spin-polarised G0W0@HSE06 gives monoclinic B2FeO6V (No. 14) a HSE06+G0W0 offset of the lowest empty d level above the conduction band minimum of 0.00 eV.

spin-polarised G0W0@HSE06 predicts that Li5Nb2O8 (P1) (start: HSE06) has a HSE06+G0W0 offset of the lowest empty d level above the conduction band minimum of 3.63 eV.

spin-polarised G0W0@HSE06 predicts that LaMnAsTe (Pmmn) (start: HSE06) has a HSE06+G0W0 offset of the lowest empty d level above the conduction band minimum of 1.04 eV.

spin-polarised G0W0@HSE06 predicts that CuFe(BO3)2 (R-3) (start: HSE06) has a HSE06+G0W0 offset of the lowest empty d level above the conduction band minimum of 0.00 eV.

spin-polarised G0W0@HSE06 predicts that Fe3O4 (Imma) has a HSE06+G0W0 offset of the lowest empty d level above the conduction band minimum of 0.00 eV.

spin-polarised G0W0@HSE06 gives monoclinic AlFeNi2O8V2 (No. 12) (start: HSE06) a HSE06+G0W0 offset of the lowest empty d level above the conduction band minimum of 0.00 eV.

spin-polarised G0W0@HSE06 gives rhombohedral Ge2S6V3 (No. 148) (start: HSE06) a HSE06+G0W0 offset of the lowest empty d level above the conduction band minimum of 0.96 eV.

spin-polarised G0W0@HSE06 predicts that Li4NbO5 (P-1) (start: HSE06) has a HSE06+G0W0 offset of the lowest empty d level above the conduction band minimum of 3.99 eV.

spin-polarised G0W0@HSE06 gives FeMoO4 (C2/m) (start: HSE06) a HSE06+G0W0 offset of the lowest empty d level above the conduction band minimum of 0.00 eV.

spin-polarised G0W0@HSE06 predicts that monoclinic GaO6V2 (No. 8) has a HSE06+G0W0 offset of the lowest empty d level above the conduction band minimum of 0.00 eV.

spin-polarised G0W0@HSE06 gives triclinic K2LiO12Ti5 (No. 1) (start: HSE06) a HSE06+G0W0 offset of the lowest empty d level above the conduction band minimum of 2.41 eV.

spin-polarised G0W0@HSE06 predicts that InMoO3 (Pnma) (start: HSE06) has a HSE06+G0W0 offset of the lowest empty d level above the conduction band minimum of 2.13 eV.